Relaxed structures from a DFT study of Ti(OiPr)4 adsorbed on bare TiN(111), ending in Ti

They can include metastable forms and reference structures, such as a clean host or a free molecule. Learned potentials proposed many of the starting structures, and made any amorphous part.

A slab (C12H28N57O23Ti77), relaxed in rev-vdW-DF2 with the first 76 atoms held:
197
Lattice="13.0385 0 0 -6.5193 11.2917 0 0 0 32.0448" pbc="T T F"
O 1.715 0.198 5.007
O 6.863 0.792 5.007
O 12.009 1.387 5.007
O 4.118 1.981 5.007
O 9.264 2.576 5.007
O 1.373 3.169 5.007
O 6.519 3.764 5.007
O -1.373 4.358 5.007
O 3.774 4.953 5.007
O 8.921 5.547 5.007
O 1.029 6.142 5.007
O 6.177 6.735 5.007
O -1.715 7.329 5.007
O 3.431 7.924 5.007
O -4.46 8.518 5.007
O 0.686 9.113 5.007
O 5.833 9.707 5.007
O -2.059 10.301 5.007
O 3.088 10.895 5.007
Ti 3.431 0.397 5.958
Ti 8.578 0.99 5.958
Ti 0.686 1.585 5.958
Ti 5.833 2.179 5.958
Ti 10.979 2.773 5.958
Ti 3.088 3.368 5.958
Ti 8.234 3.962 5.958
Ti 0.344 4.556 5.958
Ti 5.49 5.15 5.958
Ti -2.401 5.745 5.958
Ti 2.745 6.339 5.958
Ti 7.892 6.934 5.958
Ti 0 7.527 5.958
Ti 5.147 8.122 5.958
Ti -2.745 8.716 5.958
Ti 2.401 9.311 5.958
Ti -5.49 9.905 5.958
Ti -0.344 10.5 5.958
Ti 4.804 11.094 5.958
N 0 0 7.18
N 5.147 0.595 7.18
N 10.293 1.189 7.18
N 2.401 1.782 7.18
N 7.549 2.377 7.18
N -0.344 2.971 7.18
N 4.804 3.566 7.18
N 9.951 4.16 7.18
N 2.059 4.755 7.18
N 7.205 5.348 7.18
N -0.686 5.943 7.18
N 4.46 6.537 7.18
N -3.431 7.132 7.18
N 1.715 7.726 7.18
N 6.863 8.321 7.18
N -1.029 8.915 7.18
N 4.118 9.508 7.18
N -3.774 10.103 7.18
N 1.373 10.697 7.18
Ti 1.715 0.198 8.401
Ti 6.863 0.792 8.401
Ti 12.009 1.387 8.401
Ti 4.118 1.981 8.401
Ti 9.264 2.576 8.401
Ti 1.373 3.169 8.401
Ti 6.519 3.764 8.401
Ti -1.373 4.358 8.401
Ti 3.774 4.953 8.401
Ti 8.921 5.547 8.401
Ti 1.029 6.142 8.401
Ti 6.177 6.735 8.401
Ti -1.715 7.329 8.401
Ti 3.431 7.924 8.401
Ti -4.46 8.518 8.401
Ti 0.686 9.113 8.401
Ti 5.833 9.707 8.401
Ti -2.059 10.301 8.401
Ti 3.088 10.895 8.401
N 3.427 0.4 9.643
N 8.58 0.989 9.633
N 0.686 1.584 9.647
N 5.827 2.178 9.634
N 10.98 2.772 9.641
N 3.086 3.365 9.641
N 8.238 3.967 9.634
N 0.34 4.552 9.641
N 5.493 5.15 9.633
N -2.402 5.747 9.639
N 2.74 6.338 9.634
N 7.891 6.942 9.638
N 0.001 7.529 9.636
N 5.148 8.126 9.635
N -2.746 8.722 9.638
N 2.404 9.307 9.637
N -5.489 9.913 9.644
N -0.346 10.501 9.636
N 4.809 11.092 9.645
Ti 7.541 2.387 10.847
Ti 5.145 0.603 10.89
Ti 10.288 1.181 10.866
Ti 2.396 1.786 10.893
Ti -0.341 2.973 10.885
Ti 4.798 3.564 10.876
Ti 9.95 4.167 10.882
Ti 2.049 4.75 10.879
Ti 7.215 5.357 10.877
Ti -0.683 5.947 10.871
Ti 4.457 6.539 10.86
Ti -3.431 7.13 10.873
Ti 1.716 7.729 10.887
Ti 6.869 8.337 10.886
Ti -1.031 8.912 10.875
Ti 4.115 9.511 10.886
Ti -3.777 10.107 10.892
Ti 1.376 10.69 10.872
Ti -6.515 11.284 10.896
N 1.739 0.196 12.143
N 6.851 0.795 12.085
N 11.998 1.376 12.064
N 4.13 1.993 12.12
N 9.261 2.565 12.089
N 1.382 3.157 12.117
N 6.508 3.771 12.089
N -1.377 4.359 12.101
N 3.775 4.951 12.097
N 8.916 5.571 12.104
N 1.033 6.14 12.104
N 6.18 6.743 12.094
N -1.724 7.333 12.103
N 3.426 7.92 12.107
N -4.468 8.541 12.123
N 0.687 9.111 12.107
N 5.832 9.717 12.131
N -2.059 10.305 12.1
N 3.084 10.877 12.112
Ti 3.486 0.414 13.241
Ti 8.527 0.981 13.16
Ti 5.907 2.213 13.234
Ti 3.106 3.381 13.202
Ti 8.268 3.935 13.193
Ti 0.323 4.54 13.212
Ti 5.491 5.164 13.196
Ti -2.393 5.758 13.203
Ti 2.748 6.317 13.196
Ti 7.894 6.959 13.198
Ti -0.017 7.487 13.212
Ti 5.149 8.1 13.186
Ti -2.751 8.726 13.199
Ti 2.381 9.288 13.241
Ti -0.34 10.479 13.195
Ti 4.766 11.089 13.25
Ti 0.633 1.576 13.265
Ti 10.973 2.762 13.277
Ti -5.517 9.98 13.293
H -0.7 5.917 14.232
H -0.27 2.924 14.336
C 7.99 2.45 14.897
O 0.751 0.188 14.985
H 8.215 1.364 15.146
C 9.286 3.262 15.109
H 3.278 8.604 15.109
H 3.127 1.314 15.221
O 10.407 2.393 15.174
H -2.98 10.772 15.156
O 4.599 11.044 15.28
H 2.105 10.027 15.385
Ti 12.098 1.458 15.561
H 7.207 2.706 15.632
C 3.082 0.324 15.754
C 2.905 9.384 15.833
H -4.72 9.13 15.946
C 1.654 0.001 16.138
H 8.371 4.87 16.213
H 10.147 4.916 16.23
H 1.853 3.676 16.308
C 9.275 4.246 16.259
C 4.058 10.232 16.341
H 3.74 0.432 16.628
H 2.435 8.805 16.641
H -0.411 4.928 16.695
H 4.871 9.554 16.67
C -5.017 9.887 16.695
H 1.327 0.724 16.898
H 6.981 9.687 16.989
O -0.301 2.25 17.08
H 9.332 0.496 17.21
H 9.283 3.7 17.224
C 1.816 3.422 17.382
H 2.403 2.508 17.549
C 3.629 11.113 17.512
H -4.374 9.766 17.581
C -0.399 4.571 17.737
C 0.37 3.26 17.836
H 10.984 0.432 17.888
H 2.3 4.239 17.939
H -1.434 4.441 18.079
H 3.273 10.484 18.341
H 0.08 5.343 18.359
H 0.357 2.915 18.889

A slab (C12H28N57O23Ti77, net moment 1.7 μB), relaxed in vdW-DF2 with the first 76 atoms held:
197
Lattice="13.3432 0 0 -6.6716 11.5556 0 0 0 32.7936" pbc="T T F"
O 1.756 0.203 5.124
O 7.023 0.811 5.124
O 12.289 1.419 5.124
O 4.214 2.027 5.124
O 9.48 2.636 5.124
O 1.405 3.243 5.124
O 6.671 3.852 5.124
O -1.405 4.46 5.124
O 3.862 5.069 5.124
O 9.13 5.676 5.124
O 1.054 6.285 5.124
O 6.321 6.893 5.124
O -1.756 7.5 5.124
O 3.511 8.109 5.124
O -4.564 8.717 5.124
O 0.702 9.326 5.124
O 5.97 9.933 5.124
O -2.107 10.542 5.124
O 3.16 11.15 5.124
Ti 3.511 0.406 6.098
Ti 8.778 1.014 6.098
Ti 0.702 1.622 6.098
Ti 5.97 2.23 6.098
Ti 11.236 2.838 6.098
Ti 3.16 3.446 6.098
Ti 8.427 4.055 6.098
Ti 0.351 4.663 6.098
Ti 5.618 5.271 6.098
Ti -2.457 5.879 6.098
Ti 2.809 6.487 6.098
Ti 8.076 7.096 6.098
Ti 0 7.703 6.098
Ti 5.267 8.312 6.098
Ti -2.809 8.92 6.098
Ti 2.458 9.529 6.098
Ti -5.618 10.136 6.098
Ti -0.352 10.745 6.098
Ti 4.916 11.353 6.098
N 0 0 7.348
N 5.268 0.609 7.348
N 10.534 1.216 7.348
N 2.458 1.824 7.348
N 7.725 2.433 7.348
N -0.352 3.041 7.348
N 4.916 3.649 7.348
N 10.183 4.257 7.348
N 2.107 4.866 7.348
N 7.373 5.473 7.348
N -0.702 6.082 7.348
N 4.564 6.69 7.348
N -3.511 7.299 7.348
N 1.756 7.906 7.348
N 7.023 8.515 7.348
N -1.054 9.123 7.348
N 4.214 9.73 7.348
N -3.862 10.339 7.348
N 1.405 10.947 7.348
Ti 1.756 0.203 8.597
Ti 7.023 0.811 8.597
Ti 12.289 1.419 8.597
Ti 4.214 2.027 8.597
Ti 9.48 2.636 8.597
Ti 1.405 3.243 8.597
Ti 6.671 3.852 8.597
Ti -1.405 4.46 8.597
Ti 3.862 5.069 8.597
Ti 9.13 5.676 8.597
Ti 1.054 6.285 8.597
Ti 6.321 6.893 8.597
Ti -1.756 7.5 8.597
Ti 3.511 8.109 8.597
Ti -4.564 8.717 8.597
Ti 0.702 9.326 8.597
Ti 5.97 9.933 8.597
Ti -2.107 10.542 8.597
Ti 3.16 11.15 8.597
N 3.509 0.407 9.868
N 8.78 1.014 9.859
N 0.701 1.62 9.863
N 5.965 2.229 9.861
N 11.234 2.837 9.861
N 3.159 3.444 9.865
N 8.43 4.054 9.859
N 0.351 4.666 9.856
N 5.618 5.267 9.853
N -2.457 5.881 9.862
N 2.808 6.487 9.854
N 8.077 7.097 9.855
N 0 7.706 9.858
N 5.266 8.316 9.859
N -2.811 8.925 9.861
N 2.464 9.527 9.857
N -5.616 10.141 9.866
N -0.356 10.746 9.858
N 4.919 11.352 9.869
Ti 5.263 0.619 11.145
Ti 10.537 1.199 11.136
Ti 2.451 1.823 11.14
Ti 7.717 2.438 11.116
Ti -0.346 3.059 11.109
Ti 4.912 3.648 11.13
Ti 10.182 4.265 11.132
Ti 2.102 4.865 11.133
Ti 7.38 5.465 11.125
Ti -0.694 6.083 11.12
Ti 4.566 6.691 11.115
Ti -3.511 7.305 11.12
Ti 1.751 7.907 11.126
Ti 7.027 8.52 11.12
Ti -1.055 9.116 11.131
Ti -3.861 10.342 11.138
Ti 1.402 10.945 11.106
Ti 6.67 11.543 11.147
Ti 4.216 9.747 11.155
N 12.276 1.412 12.335
N 1.758 0.205 12.418
N 7.01 0.815 12.38
N 4.217 2.041 12.4
N 9.478 2.624 12.391
N 1.418 3.251 12.389
N 6.651 3.844 12.389
N -1.409 4.471 12.384
N 3.861 5.065 12.39
N 9.131 5.685 12.376
N 1.063 6.296 12.387
N 6.319 6.891 12.369
N -1.754 7.503 12.375
N 3.514 8.106 12.382
N -4.57 8.718 12.401
N 0.706 9.323 12.376
N 5.958 9.931 12.408
N -2.105 10.549 12.407
N 3.173 11.138 12.407
Ti 8.722 0.979 13.481
Ti 0.614 1.65 13.518
Ti 5.982 2.238 13.538
Ti 11.246 2.84 13.546
Ti 3.169 3.438 13.518
Ti 8.447 4.033 13.525
Ti 0.343 4.673 13.513
Ti 5.619 5.275 13.51
Ti -2.453 5.935 13.499
Ti 2.819 6.483 13.515
Ti 8.069 7.071 13.48
Ti -0.021 7.687 13.527
Ti 5.28 8.287 13.503
Ti 2.445 9.507 13.497
Ti -5.594 10.154 13.545
Ti -0.318 10.716 13.501
Ti 3.503 0.397 13.556
Ti -2.833 8.941 13.557
Ti 4.954 11.339 13.658
H -0.722 6.066 14.522
H -0.259 3.015 14.609
O -3.822 10.313 14.881
C 8.295 2.532 15.312
H 8.593 1.479 15.543
O 10.733 2.685 15.512
C 9.504 3.448 15.51
O 4.806 11.379 15.765
Ti 12.291 1.577 15.959
H 7.474 2.748 16
H 3.729 9.702 16.296
C -3.879 10.356 16.385
H 4.267 0.401 16.538
H 8.293 8.521 16.496
H -4.718 11.023 16.607
C 9.487 4.4 16.701
H 8.57 4.992 16.706
H 10.336 5.09 16.672
H -1.727 10.322 16.674
H -3.312 8.288 16.754
H 6.108 9.24 16.761
C 4.319 10.458 16.826
C -4.155 8.959 16.944
C -2.581 10.953 16.934
H 1.026 4.378 16.983
H 9.248 0.123 17.276
H 2.523 2.266 17.291
O -0.166 1.971 17.517
C 5.517 9.788 17.499
H 9.54 3.827 17.64
C 3.417 11.222 17.801
C 0.631 4.226 17.992
H -0.403 4.578 18.019
H -4.309 9.027 18.025
H 6.155 10.532 17.986
H -2.644 11.02 18.024
H 10.648 0.447 18.326
C 2.132 2.18 18.309
H 5.171 9.077 18.254
C 0.706 2.741 18.379
H 3.017 10.528 18.546
H 2.141 1.128 18.6
H 1.222 4.831 18.686
H 2.793 2.731 18.983
H 0.316 2.612 19.397
